Simulation summary

* ZrNbN₂ (Pbcm): r2SCAN meta-GGA formation energy -1.58 eV/atom